DFT results

According to PBEsol, monoclinic Ga3Al2Bi2Sb3 in C2, no. 5 has a maximum phonon frequency at Γ (simulation cell) of 299.1 cm⁻¹ and a Ga3Al2Sb5–Ga3Al2Bi5 mixing energy (C2 endmembers as reference) of 5.642 meV per atom.